Calculated properties

Calculations on ordered MgS$_{0.8}$Te$_{0.2}$ in I$\bar{4}$ with r2SCAN+rVV10 (remark: doubtful: it includes the strain energy of another functional's geometry) yield an E$_{form}$ of -1.53 eV per atom.
Calculations on Ta2ReS2Se4 in P3m1 with PET-OMat-S (machine-learned potential) (remark: doubtful: it includes the strain energy of another functional's geometry) yield an E$_{form}$ of -0.61 eV per atom.
With r2SCAN+D4, we obtain for AgCu$_2$BiSe$_4$ in I$\bar{4}$2m an E$_{form}$ of -0.17 eV per atom.
With SevenNet-l3i5 (machine-learned potential), we obtain for YSc$_4$GaN$_6$ in P2/m an E$_{form}$ of -1.54 eV per atom.